We ran r2SCAN on Y2TeSe (P4mm) and found that its mean density of states in a window of roughly ±0.2 eV centred on EF is 0.461 states/eV per atom, its mean Fermi speed is 5.455 10⁵ m/s, its polarization-averaged intraband plasma energy is 3.936 eV, its intraband plasma energy for polarisation parallel to the basal plane is 4.479 eV, its ωp ∥ c is 2.520 eV and its orientation-averaged ρλ product is 19.15 10⁻¹⁶ Ω m².
We ran vdW-DF-C09 on Rb2SiP2 (Ibam) and found that its conduction-band effective mass is 0.58 m_e.
When Na2MgHgF6 (R3) (-0.5% [1-100] uniaxial strain) is calculated with HSEsol, the calculated band gap is 4.92 eV.
When BaGa3In (I4mm) is calculated with OFR2, the atomic volume is 23.8 Å^3/atom.
When CsK2Rb2F5 (C2/m) (uniaxial [001] strain of -3%, laterally clamped) is calculated with HSE06, the calculated band gap is 7.81 eV.
When CaCo3B (Pm-3m) is calculated with r2SCAN+rVV10, the net magnetic moment μ is 0.82 Bohr magnetons per atom.
When GeSi5C6 (P31m) is calculated with G0W0+BSE, the BSE refractive index at 589 nm is 2.671.
When Zr3MoPd2Si3 (Amm2) is calculated with PBEsol, the formation energy per atom is -0.95 eV per atom.